According to MACE-MPA-0 (machine-learned potential), LuSbO₄ [I4₁/a, no. 88] (with the lattice vectors of LaSbO₄) has a lowest optical-branch frequency at the BZ center (negative for an imaginary mode) of 33.75 cm-1.
According to AM05+SOC, L12 TiCo3 [Pm-3m] (+1.5% biaxial strain in the (001) plane) has a magnetization M of 0.7 μB/atom.
According to r2SCAN, PrNiSi₂ [Amm2, no. 38] (remark: doubtful: the run may have ended in a false, metastable or unconverged electronic or spin state) has a D(E) averaged from about 0.2 eV below to about 0.2 eV above EF of 1.199 states/eV per atom, a mean Fermi velocity ⟨vF⟩ of 1.565 10⁵ m/s and a spin polarization near the Fermi level of 62.23 %.
At the HSE12s level, HfPdCuSn [F4̄3m, no. 216] (remark: without LO-TO splitting) shows an ω_max(Γ) of 149 cm-1.
At the PBEsol level, Hg3Se2Te [Pmm2] shows a volume per atom of 31 Å³/atom.
According to HSE06, MgPbSeS [P1] has a calculated direct band gap of 2.489 eV.
At the GW (G0W0@r2SCAN) level, HgZn4Se2Te3 [R3m] shows a calculated band-gap energy of 0.7 eV.
As measured, Ru2Si (orthorhombic, Pnma) at ambient pressure has a density of 9.75 g/cm³. At the PBEsol level, Ru2Si [Fm-3m] (at 8 GPa) shows a unit-cell edge length a of 5.510 angstrom, a density ρ of 9.140 g/cc, an average nearest-neighbor distance of 2.386 angstrom, a shortest Si–X distance (X in the first shell) of 2.386 angstrom, a longest Si bond length in the first coordination shell of 2.386 angstrom and a relative volume variation of -3.084 %.
At the r2SCAN level, CsLi₂SeCl [I4mm, no. 107] shows a calculated direct band gap of 3.867 eV.
At the HSE06 level, In₂AlGaTe₂Se₂ [P1, no. 1] shows a formation energy of -0.5 eV per atom.
At the PET-OMat-S (machine-learned potential) level, ordered AlP₀.₈As₀.₂ [R3m, no. 160] shows a lowest optical-branch frequency at the BZ center (negative for an imaginary mode) of 61.52 cm-1, an average lattice thermal conductivity at 300 K of 46.85 W/(m·K), a κL perpendicular to c at 300 K of 56.83 W/(m·K), a c-axis lattice thermal conductivity at 300 K of 26.90 W/(m·K) and a Tr(κL)/3 at 300 K with zero isotopic mass variance of 46.85 W/(m·K).
According to r2SCAN, Y₃Mg₂In [P4/mmm, no. 123] has a volume per atom of 27 Å³/atom.